Calculated properties

Crystal, System, Functional, Remark, Net Hf growth per cycle (200 °C) [atoms/nm²], Net Si growth per cycle (200 °C) [atoms/nm²], Net Hf growth per cycle (300 °C) [atoms/nm²], Net Si growth per cycle (300 °C) [atoms/nm²], Net Hf growth per cycle (400 °C) [atoms/nm²], Net Si growth per cycle (400 °C) [atoms/nm²]
"thermal ALD of HfSi on Si-terminated HfSi(210) (axes b < c < a) from Hf(CH3)2Cp2, then SiH3N(CH3)2", "doses: 10 Pa for 2 s then 100 Pa for 10 s, with 5 s purges", a mean-field microkinetic model on optB88-vdW//rev-vdW-DF2 (worse than guessing on published processes), "this model missed its lab check; the model has no sink for the precursor's carbon, so any that stays limits growth; no growth of HfSi, with solid SiC favoured; that may be false, as this functional puts deposition too far uphill", 0.00, 0.00, 0.00, 0.00, 0.00, 0.00